Compound  Space group  Method  Result
V4NiGeC2  P-6m2  r2SCAN  mean Bader atomic volume of vanadium 9.0 Å3; mean Bader atomic volume of nickel 15.6 Å3; mean Bader atomic volume of germanium 17.7 Å3; mean Bader atomic volume of carbon 10.4 Å3
Y2ScGaN  P4/mmm  r2SCAN  mean Bader atomic volume of yttrium 16.5 Å3; mean Bader atomic volume of scandium 13.1 Å3; mean Bader atomic volume of gallium 37.6 Å3; mean Bader atomic volume of nitrogen 15.1 Å3
Ca6Au5Sb  Immm  r2SCAN  mean Bader atomic volume of calcium 14.0 Å3; mean Bader atomic volume of gold 33.8 Å3; mean Bader atomic volume of antimony 39.9 Å3
HfRh7As2  I4/mmm  r2SCAN  mean Bader atomic volume of hafnium 11.8 Å3; mean Bader atomic volume of rhodium 16.4 Å3; mean Bader atomic volume of arsenic 13.2 Å3
Ba2PdPt3Ga4  P-4m2  r2SCAN  mean Bader atomic volume of barium 24.1 Å3; mean Bader atomic volume of palladium 21.0 Å3; mean Bader atomic volume of platinum 26.4 Å3; mean Bader atomic volume of gallium 15.5 Å3
Rb2KPuF6  P21/c  r2SCAN+U  mean Bader atomic volume of rubidium 27.3 Å3; mean Bader atomic volume of potassium 19.5 Å3; mean Bader atomic volume of plutonium 19.1 Å3; mean Bader atomic volume of fluorine 18.8 Å3
Tl2CdUBr8  P2/m  r2SCAN+U  mean Bader atomic volume of thallium 33.6 Å3; mean Bader atomic volume of cadmium 19.0 Å3; mean Bader atomic volume of uranium 20.4 Å3; mean Bader atomic volume of bromine 40.8 Å3
C14H18Cl2CrN2  P-1  r2SCAN+rVV10  mean Bader atomic volume of nitrogen 12.2 Å3; mean Bader atomic volume of hydrogen 6.5 Å3; mean Bader atomic volume of chromium 12.6 Å3; mean Bader atomic volume of carbon 9.6 Å3; mean Bader atomic volume of chlorine 34.6 Å3